{"formula": "InGaZnO4 (amorphous, low density, 5.53 g/cm³)", "case": "Ga atom (bonded to 4 O; 3.84 Å from the defect) at interstitial H (charge -1; as H on metal; nearest metals Ga at 1.7 Å, Zn at 1.8 Å, Zn at 2.1 Å, Zn at 3.3 Å and Ga at 3.7 Å)", "xc": "r²SCAN", "remark": "not checked against measurements; a learned potential made the glass; usually not the lowest form at this charge; includes a lasting rearrangement of the glass; without the cell's charged background, about 0.2 eV higher per unit of positive charge; with the core hole its sign may differ", "initial-state Ga 1s binding-energy shift (relative to its element's mean in the defect-free film) [eV]": -0.38, "initial-state Ga 1s binding-energy shift (relative to the same atom without the defect) [eV]": -0.07}
{"formula": "amorphous In-Ga-Zn oxide (In:Ga:Zn = 1:2:1)", "case": "Ga atom (bonded to 4 O; 3.71 Å from the defect) at interstitial H (charge -1; as a hydroxyl; nearest metals In at 2.6 Å, Ga at 2.6 Å, In at 2.6 Å, Ga at 2.9 Å and Ga at 3.3 Å)", "xc": "r²SCAN", "remark": "not checked against measurements; a learned potential made the glass; metals trap two of the electrons, and in HSE06 such forms are almost never as stable as charge +1; includes a lasting rearrangement of the glass; without the cell's charged background, about 0.2 eV higher per unit of positive charge; with the core hole its sign may differ", "initial-state Ga 1s binding-energy shift (relative to its element's mean in the defect-free film) [eV]": 0.11, "initial-state Ga 1s binding-energy shift (relative to the same atom without the defect) [eV]": 0.06}
{"formula": "a-In–Ga–Zn–O with cation ratio In:Ga:Zn = 1:4:1", "case": "Ga atom (bonded to 4 O; to 5 O without the defect; 2.73 Å from the defect) at interstitial H (charge +1; as a hydroxyl; nearest metals Ga at 2.5 Å, Ga at 2.5 Å, Ga at 2.7 Å, Ga at 2.7 Å and Ga at 2.8 Å)", "xc": "r²SCAN", "remark": "not checked against measurements; a learned potential made the glass; without the cell's charged background, about 0.2 eV higher per unit of positive charge; with the core hole its sign may differ", "initial-state Ga 1s binding-energy shift (relative to its element's mean in the defect-free film) [eV]": 0.07, "initial-state Ga 1s binding-energy shift (relative to the same atom without the defect) [eV]": 0.45}
{"formula": "Ga2O3 (amorphous)", "case": "Ga atom (bonded to 4 O; to 5 O without the defect; 2.11 Å from the defect) at an O vacancy (charge +2; the missing O was bonded to 3 Ga; nearest metals Ga at 1.9 Å, Ga at 2.1 Å, Ga at 2.3 Å, Ga at 3.0 Å and Ga at 3.1 Å)", "xc": "r²SCAN", "remark": "not checked against measurements; a learned potential made the glass; includes a lasting rearrangement of the glass; without the cell's charged background, about 0.2 eV higher per unit of positive charge; with the core hole its sign may differ", "initial-state Ga 1s binding-energy shift (relative to its element's mean in the defect-free film) [eV]": 0.28, "initial-state Ga 1s binding-energy shift (relative to the same atom without the defect) [eV]": 0.02}
{"formula": "amorphous oxide of In and Ga in the atomic ratio 1:1", "case": "Ga atom (bonded to 4 O; 3.23 Å from the defect) at an O vacancy holding one H (charge -1; as H on metal; the missing O was bonded to 2 In and 1 Ga; nearest metals In at 1.8 Å, In at 2.1 Å, Ga at 2.1 Å, In at 3.7 Å and Ga at 3.7 Å)", "xc": "r²SCAN", "remark": "not checked against measurements; a learned potential made the glass; metals trap two of the electrons, and in HSE06 such forms are almost never as stable as charge +1; without the cell's charged background, about 0.2 eV higher per unit of positive charge; with the core hole its sign may differ", "initial-state Ga 1s binding-energy shift (relative to its element's mean in the defect-free film) [eV]": 0.07, "initial-state Ga 1s binding-energy shift (relative to the same atom without the defect) [eV]": 0.00}
{"formula": "a-In–Ga–Zn–O with cation ratio In:Ga:Zn = 1:3:2", "case": "Ga atom (with a share of the trapped electrons; neighbours O at 1.88, 1.90 and 2.03 Å; nearest metal Zn at 2.47 Å; 1.57 Å from the defect) at an O vacancy holding one H (charge -1; as H on metal; the missing O was bonded to 1 Ga and 3 Zn; nearest metals Ga at 1.6 Å, Zn at 1.6 Å, Ga at 2.0 Å, Ga at 3.2 Å and Ga at 3.3 Å)", "xc": "r²SCAN", "remark": "not checked against measurements; a learned potential made the glass; it may ionize in a larger cell; metals trap two of the electrons, and in HSE06 such forms are almost never as stable as charge +1; without the cell's charged background, about 0.2 eV higher per unit of positive charge; with the core hole its sign may differ", "initial-state Ga 1s binding-energy shift (relative to its element's mean in the defect-free film) [eV]": -0.34, "initial-state Ga 1s binding-energy shift (relative to the same atom without the defect) [eV]": -0.22}
{"formula": "amorphous oxide of Ga and Zn in the atomic ratio 1:1", "case": "Ga atom (bonded to 5 O; 2.95 Å from the defect) at an O vacancy holding one H (charge -1; as H on metal; the missing O was bonded to 2 Ga and 2 Zn; nearest metals Ga at 1.3 Å, Zn at 1.8 Å, Zn at 2.1 Å, Zn at 3.2 Å and Zn at 3.4 Å)", "xc": "r²SCAN", "remark": "not checked against measurements; a learned potential made the glass; metals trap two of the electrons, and in HSE06 such forms are almost never as stable as charge +1; without the cell's charged background, about 0.2 eV higher per unit of positive charge; with the core hole its sign may differ", "initial-state Ga 1s binding-energy shift (relative to its element's mean in the defect-free film) [eV]": -0.38, "initial-state Ga 1s binding-energy shift (relative to the same atom without the defect) [eV]": -0.04}
{"formula": "amorphous oxide of In and Ga in the atomic ratio 2:1", "case": "Ga atom (bonded to 4 O; to 5 O without the defect; 2.11 Å from the defect) at an O vacancy holding two H (charge +2; as one H on metal and a hydroxyl; the missing O was bonded to 3 In and 1 Ga; nearest metals In at 2.1 Å, Ga at 2.1 Å, In at 2.4 Å, In at 2.6 Å and In at 3.3 Å)", "xc": "r²SCAN", "remark": "not checked against measurements; a learned potential made the glass; without the cell's charged background, about 0.2 eV higher per unit of positive charge; with the core hole its sign may differ", "initial-state Ga 1s binding-energy shift (relative to its element's mean in the defect-free film) [eV]": 0.38, "initial-state Ga 1s binding-energy shift (relative to the same atom without the defect) [eV]": 0.45}
{"formula": "a-In–Ga–Zn–O with cation ratio In:Ga:Zn = 2:3:1", "case": "Ga atom (bonded to 4 O; to 5 O without the defect; 2.49 Å from the defect) at an O vacancy (charge 0; the missing O was bonded to 1 In and 2 Ga; nearest metals In at 1.4 Å, Ga at 2.0 Å, Ga at 2.5 Å, Zn at 3.5 Å and Ga at 3.5 Å)", "xc": "r²SCAN", "remark": "not checked against measurements; a learned potential made the glass; with the core hole its sign may differ", "initial-state Ga 1s binding-energy shift (relative to its element's mean in the defect-free film) [eV]": -0.25, "initial-state Ga 1s binding-energy shift (relative to the same atom without the defect) [eV]": 0.20}
{"formula": "amorphous oxide of Ga and Zn in the atomic ratio 5:1", "case": "Ga atom (bonded to 4 O; to 5 O without the defect; 3.23 Å from the defect) at an O vacancy (charge +2; the missing O was bonded to 3 Ga and 1 Zn; nearest metals Ga at 1.9 Å, Zn at 2.4 Å, Ga at 2.4 Å, Ga at 2.5 Å and Ga at 3.2 Å)", "xc": "r²SCAN", "remark": "not checked against measurements; a learned potential made the glass; without the cell's charged background, about 0.2 eV higher per unit of positive charge; with the core hole its sign may differ", "initial-state Ga 1s binding-energy shift (relative to its element's mean in the defect-free film) [eV]": 0.38, "initial-state Ga 1s binding-energy shift (relative to the same atom without the defect) [eV]": 0.32}
{"formula": "amorphous oxide of Ga and Zn in the atomic ratio 1:2", "case": "Ga atom (bonded to 4 O; 2.05 Å from the defect) at an O vacancy (charge +2; the missing O was bonded to 2 Ga and 2 Zn; nearest metals Ga at 2.1 Å, Zn at 2.4 Å, Zn at 2.8 Å, Ga at 3.0 Å and Zn at 3.4 Å)", "xc": "r²SCAN", "remark": "not checked against measurements; a learned potential made the glass; includes a lasting rearrangement of the glass; without the cell's charged background, about 0.2 eV higher per unit of positive charge; with the core hole its sign may differ", "initial-state Ga 1s binding-energy shift (relative to its element's mean in the defect-free film) [eV]": 0.70, "initial-state Ga 1s binding-energy shift (relative to the same atom without the defect) [eV]": 0.11}
{"formula": "amorphous In-Ga oxide (In:Ga = 1:2)", "case": "Ga atom (bonded to 5 O; to 6 O without the defect; 3.82 Å from the defect) at an O vacancy (charge +2; the missing O was bonded to 1 In and 2 Ga; nearest metals In at 1.9 Å, Ga at 2.0 Å, Ga at 2.1 Å, In at 3.3 Å and In at 3.4 Å)", "xc": "r²SCAN", "remark": "not checked against measurements; a learned potential made the glass; includes a lasting rearrangement of the glass; without the cell's charged background, about 0.2 eV higher per unit of positive charge; with the core hole its sign may differ", "initial-state Ga 1s binding-energy shift (relative to its element's mean in the defect-free film) [eV]": 0.58, "initial-state Ga 1s binding-energy shift (relative to the same atom without the defect) [eV]": 0.52}